First-principles data

| crystal | symmetry | case | theory | result |
|---|---|---|---|---|
| tetragonal Ag-In compound AgIn8 | I4/mmm | - | GAM | calculated bandgap 0.00 eV |
| rhombohedral manganese chromium tin oxide (MnCr2SnO6) | R3 | indium substituting for manganese, substituted fraction x = 1/4 | r2SCAN+rVV10 | total magnetic moment per cell 9.926 μB; largest atomic spin magnetic moment 4.259 μB |
| Sc2In3GaN6 | C2/m | (100) surface, 9.6 Å film | HISS+SOC | calculated Eg^dir 0.773 eV |
| monoclinic Y2ScIrGa3SnGe | Pm | - | PET-MAD-S 1.6 (machine-learned potential) | heat of formation -0.83 eV atom⁻¹ |